Simulation summary

crystal & space group & case & method & result \\
\hline
TaNbC & P-3m1 & - & DFT-PBEsol & calculated band gap 0.00 eV \\
Ti₂SrCaO₆ & P4/mmm, No. 123 & pressurized to 12 GPa & DFT (LDA) & volume 10.7 Å³/atom \\